DFT results

compound	space group	system	functional	remark	surface formation energy [J/m^2]
ThZr2Co9	R-3m	(10-11) surface	DFT-r2SCAN	-	2.03
delafossite AgScO2	R-3m	(01-12) surface	DFT-r2SCAN	-	0.85
Be2Sn2As3P	C2	(101) surface	DFT-r2SCAN	-	0.89
tetragonal lanthanum cobalt nickel arsenide (LaCoNiAs2)	P4/nmm	(100) slab, nonmagnetic calculation	DFT-r2SCAN	-	1.10
K5Na3Ta5Nb3O24	P1	(100) surface	DFT-r2SCAN	may be polar	1.23
HfSe	P-6m2	(10-12) surface	r2SCAN+rVV10	-	1.69
RbBiS2	R-3m	(10-17) surface	r2SCAN+rVV10	-	0.43
hexagonal intermetallic GdV6Sn6(0001) slab	P6/mmm	-	DFT-r2SCAN	-	1.26
hexagonal nickel silicide (Ni2Si3)	P63/mmc	(10-13) slab, nonmagnetic calculation	DFT-r2SCAN	-	1.59
mullite-type Bi2Ga4O9(010) slab	-	-	DFT-r2SCAN	-	0.79
trigonal rubidium thallium oxide (Rb2Tl4O7)	P-31m	(11-21) slab	r2SCAN+rVV10	-	0.81
Ba2Zn3As2O2	I4/mmm	(116) surface	DFT-r2SCAN	-	0.72